crystal	symmetry	system	theory	remark	result
amorphous InGaZnO4 (cooled at 3 K/ps)	-	O atom (bonded to 3 In and 1 Zn at 2.11 to 2.49 Å), defect-free, quenched sample 5	LAK on r2SCAN geometries	such values missed their lab check; a learned potential made the glass	oxygen-17 quadrupolar coupling C_Q 4.69 MHz
Si-rich a-SiN:H with 13 at.% H (Si52N56H16 model)	-	reaction Si-H + H2O → Si-OH + H2 of one molecule with one Si-H bond, at one 1.49 Å bond picked for a low transition state, with the attacked Si bonded to 1 H, 2 N and 1 Si, and the leaving H to 1 Si	r2SCAN+rVV10	this method missed its lab check on reaction energies; the glass is a bond-switching model	Gibbs energy of reaction ΔrG (25 °C, by-product as a free gas, all partial pressures 1 bar) -1.23 eV; Gibbs energy of reaction ΔrG (400 °C, by-product as a free gas, all partial pressures 1 bar) -1.12 eV; Gibbs energy of reaction ΔrG (900 °C, by-product as a free gas, all partial pressures 1 bar) -1.02 eV
Rh	Fm-3m	in shear on (001) along [100], other stresses relaxed	r²SCAN	-	length of the most stretched Rh–Rh bond at 14% shear strain 2.944 Å; length of the most stretched Rh–Rh bond at 15.8% shear strain 2.988 Å; length of the most stretched Rh–Rh bond at 17.5% shear strain 3.036 Å
HfF4(100) surface	-	top Hf atom (originally bonded to 6 F) carrying 1 py (py = pyridine), 1.52 nm² cell	r2SCAN+rVV10	-	net Bader charge on the Hf atom 2.90 e; Σq_Bader over the ligands 0.17 e; displacement of the Hf atom away from the surface 0.07 Å; bond length from the Hf atom to its nearest bonded surface atom 2.06 Å; residual coordination number of the Hf atom to the surface 5
SiO2(101) surface in the α-cristobalite phase with a silanol number of 4.9 OH/nm² (single silanols)	-	etch step (*O)2(*S)SiF + HF(g) + HF(g) → (*O)2SiF2 + *SH + HF(g) (HF breaking the Si-S back bond, with a second HF as the proton's relay; S in place of one of the site's O neighbours), 1.63 nm² cell	transition-state theory on RPBE//r2SCAN+rVV10	r2SCAN+rVV10 missed its lab check on barriers	log10 k (k in s⁻¹, reaction from the adsorbed state, 25 °C) -13.3; log10 k (k in s⁻¹, reaction from the adsorbed state, 250 °C) -2.7; log10 k (k in s⁻¹, reaction from the adsorbed state, 600 °C) 2.9
clean CoSi2(111) surface with Si–Co–Si trilayer termination	-	C atom (bonded to 3 H and C; one of 3 alike) of intact adsorbed tBuNH2, coverage 0.91 per nm²	r2SCAN on r2SCAN+rVV10 geometries	the hole is probably overscreened in this small cell	Bader charge of C with the core hole (hole charge included) -1.12 e; adsorbate Bader electron gain in the core-hole state (overstates charge transfer) 0.27
reaction Ti(C6H6)* → Ti* + C6H6* on Al-terminated γ-TiAl(110)	-	-	rev-vdW-DF2	this method puts whole depositions too far uphill	reaction energy relative to isolated adsorbed species, without coadsorbate interactions 1.96 eV
C1 N4 Si2	Aea2	Cl substituting for N, on the 8b site with 1 C neighbours at a mean 1.21 Å, with the pure elements as reservoirs	HSE	not checked against measurements	midgap formation energy 1.29 eV; most stable charge state with the Fermi level at midgap 0.00 e; formation energy in the +2 charge state with the Fermi level at the valence band maximum 0.37 eV; formation energy in the 0 charge state with the Fermi level at the valence band maximum 1.29 eV
Sn_Ga-H complex near the a-HfO2/a-InGa3Zn2O8 interface	-	2.6 Å into the amorphous InGa3Zn2O8 from interface 1	HISS	one site in one model; shallow levels aren't counted; includes a wider rearrangement of the stack	Fermi-level-independent charge state in the band gap of amorphous InGa3Zn2O8 2 e
the reaction WOF4* + Si* → WOF3* + SiF* on Si-terminated tetragonal WSi2(112)	-	-	r2SCAN+rVV10//rev-vdW-DF2	this method puts whole depositions too far uphill; the surface itself rearranges	reaction energy relative to isolated adsorbed species, without coadsorbate interactions -2.19 eV
diamond-cubic Ge	Fd-3m	substitutional Co impurity, net spin 1 μB at charge 0 and 2 μB at charge -1	r²SCAN	may be a broken-symmetry spin state; depends on the cell's size	mass-weighted lattice relaxation ΔQ between the 0 and -1 charge states 1.52 amu^½ Å; peak atomic displacement for the 0/-1 charge-state pair 0.05 Å
a-InGaZnO (In:Ga:Zn = 3:1:2)	-	In atom (bonded to 5 O at 2.13 to 2.19 Å), defect-free, quenched sample 6	r2SCAN with semicore states	such values missed their lab check, which had only other elements; a learned potential made the glass	¹¹⁵In C_Q 236 MHz
zinc-blende Si0.5Ge0.5	F-43m	Cu substituting for Si, an ordered alloy, charge -2, spin 1/2, about Cs symmetry, nucleus: Si with 4 Ge at 2.41 Å, 5.88 Å from the atom with the most spin, mean of 2 alike	HSE	-	N↑ − N↓ in the atom's Voronoi cell 0.039 electrons; local s-channel spin population (PAW-sphere projection) 0.003 electrons; site-projected net spin of p character (PAW sphere) 0.013 electrons; atomic d spin population ρd (PAW sphere) 0.001 electrons
gaseous P(nPr)3	-	-	PBE0-D3(BJ)	-	permanent electric dipole moment 1.36 D; highest occupied molecular orbital (HOMO) energy -6.13 eV; calculated HOMO/LUMO gap, ΔEH-L 5.91 eV; zero-point vibrational energy 747.1 kJ mol⁻¹; S⦵(298 K) 489 J/(mol K); harmonic frequency of the strongest IR band 3116 cm⁻¹
clean Si(001)-2×1	-	reaction BH3(g) → BH2* + H* (dissociative adsorption; BH2 goes to the As atom and H to the Si atom) at the two atoms of one dimer (bare Si and bare As), 2.36 nm² cell	RPBE//r2SCAN+rVV10	not checked against measurements; the adsorbed state is at another site	pre-reaction adsorption energy, negative when bound -1.68 eV
amorphous ternary oxide containing indium and zinc in a mole ratio of 1 to 3	-	Zn atom (bonded to 3 O and 1 H; to 4 O without the defect; 1.72 Å from the defect) at an O vacancy holding one H (charge -1; as H on metal; the missing O was bonded to 1 In and 3 Zn; nearest metals Zn at 2.0 Å, Zn at 2.1 Å, Zn at 2.4 Å, In at 2.5 Å and Zn at 3.1 Å)	LAK on r2SCAN geometries	such values missed their lab check; a learned potential made the glass; it may ionize in a larger cell; metals trap two of the electrons, and in HSE06 such forms are almost never as stable as charge +1; includes a lasting rearrangement of the glass	⁶⁷Zn quadrupole coupling C_Q (eQV_zz/h) 17.9 MHz
SiO2 on Si(001) under 1.5% biaxial compression	-	Si atom (bonded to 1 H at 1.46 Å, 1 O at 1.64 Å and 2 Si at 2.32 to 2.34 Å; 0.7 Å into the Si from the interface) in a stack	PBEsol ΔSCF on HSE06 geometries	atoms' shifts narrowly missed their lab check; one small model of the interface; the frozen core made Si's shifts 12% too large in test molecules	core-level shift (CLS) of Si 2p from its mean binding energy at interior sites of the silicon layer 0.86 eV; initial-state contribution to the Si 2p core-level shift relative to the mean line inside the Si 0.28 eV; final-state (relaxation) component of the Si 2p chemical shift referenced to the mean peak position inside the silicon 0.58 eV
Ta(NMe2)5 adsorbed on fluorinated monoclinic ZrO2(-111), with 18.0 F per nm²	-	coverage 0.75 per nm², intact	r2SCAN+rVV10	the surface is metastable, as it has a lower form; a bond of the surface opens	surface preparation energy (distortion to the adsorption geometry) 5.21 eV; distortion energy of the adsorbate, E_dist,ads 2.16 eV; interaction energy of the deformed adsorbate and surface -9.06 eV; non-local van der Waals contribution to the adsorption energy -0.66 eV
alpha-Al2O3	-	Mo substituting for Al, in its lowest form at each charge	HSE	the supercell may bias an open shell's anisotropy; not checked against measurements	lowest of the three principal elastic dipole components, charge +1, Fermi level pinned to the VBM (positive = lattice dilation) 10.1 eV; elastic dipole P_mid (intermediate eigenvalue, positive for outward expansion of the crystal), charge +1, EF = VBM 10.1 eV; highest principal component of the elastic dipole tensor, P_max (charge state +1, Fermi level at the valence band maximum, positive for expansion of the host) 17.7 eV
bare Ru(0001)	-	adsorbed atomic Br, coverage 0.99 per nm²	r2SCAN on r2SCAN+rVV10 geometries	-	work function after adsorption 4.90 eV
reaction Ti(SH)2(g) + e⁻ → Ti(SH)⁺(g) + SH(g) + 2e⁻	-	-	ωB97M-V//ωB97X-D3(BJ)	not checked against measurements	thermodynamic threshold energy at 0 K 10.34 eV
bare wurtzite ZnO(10-10)	-	C atom (in C6H18HfN3; bonded to 3 H and N; one of 6 alike) of the adsorbed product of the step Hf(NMe2)4 → Hf(NMe2)3* + NMe2*, coverage 0.75 per nm²	r2SCAN+rVV10	the product may have lower forms	C–H bond length 1.10 Å; C–N bond length 1.45 Å; vertical distance above the highest heavy atom of the adsorbate-free surface 3.6 Å
Al1 N1	P63mc	ordered alloy with In substituting for 1 of 8 Al atoms, wurtzite structure, neutral Al7InN8 cell of symmetry P3m1, in shear on (10-10) along [-12-10], other stresses relaxed	r²SCAN	-	ε⊥ (normal to the slip plane) at shear strain γ = 21% 2.7 %; ε⊥ (normal to the slip plane) at shear strain γ = 22.3% 3.0 %; ε⊥ (normal to the slip plane) at shear strain γ = 24.5% 3.4 %; ε⊥ (normal to the slip plane) at shear strain γ = 28% 3.8 %
aqueous cleavage of the Si-O bond of Si(OH)2-O in the ring Si(OH)2O(Si(OH)2O)3 (a cluster model of SiO2) by H3PO4	-	3 further explicit waters, etchant at 1 mol/L, an alternative to the lowest path found, associative path	r2SCAN-D4/SMD//B3LYP-D4	this method missed its lab check	free energy of activation ΔG_act (25 °C, max. rise from reactants or any prior minimum) 74.8 kJ mol⁻¹